| Crystal | Space group | Case | Method | Result |
|---|---|---|---|---|
| AlAuGa₂Sb₄ | C2/m | - | r²SCAN | density of states within about 0.2 eV of the Fermi level 0.477 states/eV per atom |
| Ge₃Sn | R3m | +1.5% (0001) biaxial strain | HSE | density of states within about 0.2 eV of the Fermi level 0.028 states/eV per atom |
| Au₂CaP | Cm | - | TM | density of states within about 0.2 eV of the Fermi level 0.437 states/eV per atom; mean Fermi velocity 4.335 10⁵ m/s |
| PbSiSn₂ | P-6m2 | - | LDA | density of states within about 0.2 eV of the Fermi level 0.208 states/eV per atom |
| AgCuZr | P4/nmm | - | GGA-PBEsol | density of states within about 0.2 eV of the Fermi level 0.496 states/eV per atom; shear modulus (Hill average) 46.81 GPa; Young's modulus (Hill average) 124.6 GPa; elastic constant C11 156.2 GPa; elastic constant C12 105.6 GPa; elastic constant C13 105.1 GPa |
| AuBaLaO₄ | I4mm | - | PBEsol+D3(BJ) | density of states within about 0.2 eV of the Fermi level 0.392 states/eV per atom |
| NbZr | Fd-3m | - | BEEF-vdW | density of states within about 0.2 eV of the Fermi level 1.771 states/eV per atom; mean Fermi velocity 4.002 10⁵ m/s |
| Ge₂SnTe₂Ti | P4mm | +1.2% [001] uniaxial strain | WC | density of states within about 0.2 eV of the Fermi level 0.437 states/eV per atom |
| BaSiSnZn₂ | I4mm | - | r2SCAN+SOC | density of states within about 0.2 eV of the Fermi level 0.206 states/eV per atom |
| PRuSc₂ | Amm2 | - | r²SCAN | density of states within about 0.2 eV of the Fermi level 0.575 states/eV per atom; mean Fermi velocity 3.176 10⁵ m/s; Drude plasma energy (mean over directions) 3.157 eV; resistivity times mean free path, ρλ (mean over directions) 18.20 10⁻¹⁶ Ω m² |
| Li₅Pt | P4/mmm | - | HSE | density of states within about 0.2 eV of the Fermi level 0.283 states/eV per atom |
| CoFeMoPb | F-43m | with the lattice vectors of CrFeCoPb | HSE | density of states within about 0.2 eV of the Fermi level 0.550 states/eV per atom; spin polarisation near the Fermi level -3.92 %; largest spin moment on one atom 3.062 μB |
| CuMgTiZn | F-43m | - | WC | density of states within about 0.2 eV of the Fermi level 0.538 states/eV per atom; mean Fermi velocity 4.093 10⁵ m/s |
| AgLaZn₂ | Fm-3m | - | HSEsol+SOC | density of states within about 0.2 eV of the Fermi level 0.326 states/eV per atom; mean Fermi velocity 4.839 10⁵ m/s |
| AuCuY₂ | Fm-3m | with the lattice vectors of Y₂CuGa | LDA | density of states within about 0.2 eV of the Fermi level 0.594 states/eV per atom; mean Fermi velocity 4.606 10⁵ m/s |
| Ti2Pt2NiCuAl2 | P-4m2 | -2% uniaxial strain along [001] | r²SCAN | density of states within about 0.2 eV of the Fermi level 0.594 states/eV per atom; energy relative to the unstrained cell 0.767 meV/atom; uniaxial stress, positive in tension -0.873 GPa |